formula & space group & system & method & remark & result & lab value \\
\hline
Ru₃Pt & Pm-3m & - & r2SCAN+rVV10 & - & ΔE_f 0.06 eV/atom & - \\
ZnAu & P-3m1 & 3 + 3 superlattice & r2SCAN-L & - & calculated E_g 0.00 eV & ZnAu (CsCl type, Pm-3m): band gap 0 eV (a metal, no gap) \\
FeCoSi₂ & P4/mmm & - & mBEEF & - & calculated E_g 0.00 eV & - \\
ordered ZnS₀.₂₅Se₀.₇₅ & Cm & - & DFT (r2SCAN) & without LO-TO splitting & highest-frequency Γ mode without LO–TO splitting 300 cm^-1 & - \\
V₄GaGe & P4/mmm & - & rSCAN & - & density of states within about 0.2 eV of the Fermi energy 0.712 states/eV per atom & - \\
Ir₄PdAuZn₆ & I4/mmm & -1% uniaxial deformation along [001] & HSEsol & - & calculated E_g 0.00 eV & - \\
Nb2PdC & R-3m & - & SevenNet-0 (machine-learned potential) & - & c44 57.13 GPa; VRH Poisson's ratio 0.384; polycrystalline longitudinal elastic wave velocity v_l 5.614 km s⁻¹; transverse wave speed c_T in a polycrystalline solid 2.436 km s⁻¹; Debye temperature from elastic wave velocities 333.9 K & - \\
ordered Sn₀.₂₅Si₀.₂₅Ge₀.₅ & R3m & at 2 GPa & PBEsol+SOC & - & density of states within about 0.2 eV of the Fermi energy 0.056 states/eV per atom & - \\
Ti3GaB & Cmcm & - & hybrid DFT (HSE06) & - & calculated E_g 0.00 eV & - \\
Ti₅In & P-62m & biaxially strained by -0.5% in the (0001) plane & DFT (PBEsol) & without LO-TO splitting & highest-frequency Γ mode without LO–TO splitting 257 cm^-1 & - \\
Cd₂TeO & P-4m2 & - & vdW-DF-cx & doubtful: it includes the strain energy of another functional's geometry & CdTe–CdO mixing energy (F-43m endmembers as reference) 150.8 meV per atom & - \\
Al₃P₂As & Imm2 & - & DFT (LDA) & - & bulk modulus B 85 GPa & - \\
Sn₃TaC & Pm-3m & - & DFT (r2SCAN) & - & crystallographic density D_x 9.269 g/cm^3; mean nearest-neighbour (NN) spacing 2.499 Å; unit-cell parameter a 4.616 Å; ⟨d⟩ from the Sn site to its 2 NNs 2.308 Å & - \\
C₂BiO₃ & C2/m & -2.4% biaxial (100) strain at constant perpendicular cell length & MACE-MPA-0+D3(BJ) (machine-learned potential) & - & lowest optical phonon frequency at Γ (imaginary shown as negative) 25.87 cm^-1 & - \\
W2IrPt & Pmm2 & - & PET-OMat-S (machine-learned potential) & - & atomic volume 15.3 Å^3/atom & - \\
CdAg₂TiS₄ & I-4 & - & hybrid DFT (HSE06) & - & ΔE_f -0.78 eV/atom & - \\
ordered K₀.₅Rb₀.₅SrBi & P4mm & - & DD-RSH-CAM & - & calculated E_g 1.44 eV & - \\
ordered KLiS₀.₅Se₀.₅ & P4mm & - & PET-OMat-S (machine-learned potential) & - & lowest optical phonon frequency at Γ (imaginary shown as negative) 96.32 cm^-1; lattice thermal conductivity at 300 K, averaged over x, y and z 1.945 W/m-K; lattice thermal conductivity κ_⊥ (normal to c) at 300 K 2.338 W/m-K; c-axis component of the lattice thermal conductivity tensor at 300 K 1.159 W/m-K; direction-averaged lattice contribution to the thermal conductivity at 300 K with every element isotopically pure 1.969 W/m-K & - \\
ordered AuInTe₀.₅Se₁.₅ & P1 & - & DFT (LDA) & doubtful: it includes the strain energy of another functional's geometry & ΔE_f -0.19 eV/atom & - \\
NiSnSb & Pmn2₁ & - & DFT (LDA) & doubtful: it includes the strain energy of another functional's geometry & ΔE_f -0.22 eV/atom & - \\
CrMn₂Ga & Fm-3m & biaxially strained by -1.2% in the (001) plane & PET-OMat-S (machine-learned potential) & - & total energy per atom referenced to zero strain 2.492 meV per atom; average of the two in-plane principal stresses (tension taken as positive) -2.711 GPa & - \\
CdSn₂Se₃ & P-3m1 & - & MACE-MPA-0 (machine-learned potential) & - & c44 21.96 GPa; VRH Poisson's ratio 0.346; polycrystalline longitudinal elastic wave velocity v_l 3.433 km s⁻¹; transverse wave speed c_T in a polycrystalline solid 1.665 km s⁻¹; Debye temperature from elastic wave velocities 187.1 K & - \\
Ti₄Ru₃Ag & Pmmm & - & DFT (r2SCAN) & - & crystallographic density D_x 8.333 g/cm^3; mean nearest-neighbour (NN) spacing 2.649 Å; unit-cell parameter a 3.090 Å; b lattice parameter 4.431 Å; lattice constant c 8.769 Å; ⟨d⟩ from the Ag site to its 8 NNs 2.734 Å & - \\
AlZn & I4₁/amd & - & DFT (r2SCAN) & - & atomic volume 15.3 Å^3/atom & - \\